Computed values

* Zn4HgCdSe2Te4 [P2, No. 3]: WC (remark: doubtful: it includes the strain energy of another functional's geometry) CdZn2SeTe2–HgZn2SeTe2 mixing energy (P2 endmembers as reference) 0.133 meV per atom